Calculated properties

zinc blende gallium arsenide (No. 216) by PBEsol → Vickers hardness (empirical estimate) 6.353 GPa, longitudinal speed of sound in a polycrystal 4.897 km/s, transverse speed of sound in a polycrystal 2.848 km/s, elastic Debye temperature 330.1 K; vs measured: microindentation hardness 721 kgf/mm² (zinc blende, 20 g load, PMT-3 microhardness tester), longitudinal speed of sound 5150 m/s, transverse speed of sound 3.35 km/s (300 K), Debye temperature 344 K (cubic)
zinc blende gallium antimonide (No. 216) by PBE (remark: doubtful) → Vickers hardness (empirical estimate) 4.184 GPa, longitudinal speed of sound in a polycrystal 3.925 km/s, transverse speed of sound in a polycrystal 2.287 km/s, elastic Debye temperature 243.1 K; vs measured: microindentation hardness 469 kgf/mm², longitudinal speed of sound 4.3 km/s, transverse speed of sound 2.52 km/s, Debye temperature 266 K (zincblende, 300 K)